## Ba3Mg4Ag2 (#12)
r2SCAN results
reflectance (450 nm): 53 %
reflectance (550 nm): 63 %
reflectance (633 nm): 67 %
reflectance (650 nm): 67 %

## BaAu9In2 (#166)
r2SCAN results
reflectance (450 nm): 55 %
reflectance (550 nm): 57 %
reflectance (633 nm): 57 %
reflectance (650 nm): 57 %

## Bi3Te4 (Cmmm)
r²SCAN+rVV10 results
reflectance (450 nm): 64 %
reflectance (550 nm): 67 %
reflectance (633 nm): 67 %
reflectance (650 nm): 66 %

## RbYAuTe3 (#63)
r²SCAN+rVV10 results
reflectance (450 nm): 28 %
reflectance (550 nm): 20 %
reflectance (633 nm): 16 %
reflectance (650 nm): 15 %

## Mg5AgIn2Ga2 (#127)
r2SCAN results
reflectance (450 nm): 75 %
reflectance (550 nm): 82 %
reflectance (633 nm): 82 %
reflectance (650 nm): 82 %

## ScCo2Ga3 (#191)
r2SCAN results
reflectance (450 nm): 42 %
reflectance (550 nm): 43 %
reflectance (633 nm): 52 %
reflectance (650 nm): 52 %

## Mg3Zn2Sn (P4/mmm)
r2SCAN results
reflectance (450 nm): 80 %
reflectance (550 nm): 72 %
reflectance (633 nm): 77 %
reflectance (650 nm): 80 %

## Sr5Al9 (#166)
r2SCAN results
reflectance (450 nm): 58 %
reflectance (550 nm): 56 %
reflectance (633 nm): 53 %
reflectance (650 nm): 53 %

## SrInGa2 (#62)
r2SCAN results
reflectance (450 nm): 58 %
reflectance (550 nm): 58 %
reflectance (633 nm): 57 %
reflectance (650 nm): 56 %

## Mg2Rh5PtB2 (#127)
r2SCAN results
reflectance (450 nm): 55 %
reflectance (550 nm): 59 %
reflectance (633 nm): 60 %
reflectance (650 nm): 60 %

## Mg4Pt5Ga (P4/mmm)
r2SCAN results
reflectance (450 nm): 56 %
reflectance (550 nm): 58 %
reflectance (633 nm): 62 %
reflectance (650 nm): 62 %

## Cu2ZrIn (#225)
r2SCAN results
reflectance (450 nm): 41 %
reflectance (550 nm): 40 %
reflectance (633 nm): 50 %
reflectance (650 nm): 51 %

## Pd2Al3 (#139)
r2SCAN results
reflectance (450 nm): 54 %
reflectance (550 nm): 57 %
reflectance (633 nm): 54 %
reflectance (650 nm): 52 %

## BaRh3P2 (#12)
r2SCAN results
reflectance (450 nm): 46 %
reflectance (550 nm): 52 %
reflectance (633 nm): 53 %
reflectance (650 nm): 53 %

## Y4RhSe2S (P2/m)
r2SCAN results
reflectance (450 nm): 35 %
reflectance (550 nm): 33 %
reflectance (633 nm): 24 %
reflectance (650 nm): 23 %

## Sc4GeSbTe2 (#10)
r2SCAN results
reflectance (450 nm): 37 %
reflectance (550 nm): 39 %
reflectance (633 nm): 43 %
reflectance (650 nm): 43 %

## MoGa (#129)
r2SCAN results
reflectance (450 nm): 56 %
reflectance (550 nm): 51 %
reflectance (633 nm): 52 %
reflectance (650 nm): 52 %

## SrRuIn4 (#63)
r2SCAN results
reflectance (450 nm): 57 %
reflectance (550 nm): 61 %
reflectance (633 nm): 61 %
reflectance (650 nm): 61 %

## SrCu4P3 (#123)
r2SCAN results
reflectance (450 nm): 43 %
reflectance (550 nm): 34 %
reflectance (633 nm): 30 %
reflectance (650 nm): 30 %

## La2Ni2Ge (C2/c)
r2SCAN results
reflectance (450 nm): 55 %
reflectance (550 nm): 52 %
reflectance (633 nm): 53 %
reflectance (650 nm): 53 %

## Sr3Pt2Ge4 (#12)
r2SCAN results
reflectance (450 nm): 42 %
reflectance (550 nm): 44 %
reflectance (633 nm): 48 %
reflectance (650 nm): 49 %

## TaGaAl2 (#139)
r2SCAN results
reflectance (450 nm): 54 %
reflectance (550 nm): 56 %
reflectance (633 nm): 54 %
reflectance (650 nm): 54 %

## Y3Pd2Ga3Ge (#189)
r2SCAN results
reflectance (450 nm): 47 %
reflectance (550 nm): 57 %
reflectance (633 nm): 62 %
reflectance (650 nm): 62 %

## NiCu8Au2 (#12)
r2SCAN results
reflectance (450 nm): 57 %
reflectance (550 nm): 65 %
reflectance (633 nm): 69 %
reflectance (650 nm): 70 %

## ordered Ba0.5Ca0.5Pt5 (#47)
r2SCAN results
reflectance (450 nm): 60 %
reflectance (550 nm): 64 %
reflectance (633 nm): 63 %
reflectance (650 nm): 63 %

## VFeRuSi (#216)
r2SCAN results
reflectance (450 nm): 57 %
reflectance (550 nm): 54 %
reflectance (633 nm): 55 %
reflectance (650 nm): 55 %

## Sc5As4Te (#71)
r2SCAN results
reflectance (450 nm): 40 %
reflectance (550 nm): 40 %
reflectance (633 nm): 38 %
reflectance (650 nm): 37 %

## Y2Ni3PdGa4 (#115)
r2SCAN results
reflectance (450 nm): 52 %
reflectance (550 nm): 53 %
reflectance (633 nm): 57 %
reflectance (650 nm): 59 %

## PdAuS2 (R-3m)
r2SCAN results
reflectance (450 nm): 41 %
reflectance (550 nm): 41 %
reflectance (633 nm): 45 %
reflectance (650 nm): 45 %

## Nb6Ru5Cu (#71)
r2SCAN results
reflectance (450 nm): 60 %
reflectance (550 nm): 59 %
reflectance (633 nm): 59 %
reflectance (650 nm): 59 %

## Sr3Ni2In3 (#63)
r2SCAN results
reflectance (450 nm): 52 %
reflectance (550 nm): 56 %
reflectance (633 nm): 58 %
reflectance (650 nm): 58 %

## MnRhAu2 (P4/mmm)
r2SCAN results
reflectance (450 nm): 58 %
reflectance (550 nm): 62 %
reflectance (633 nm): 59 %
reflectance (650 nm): 59 %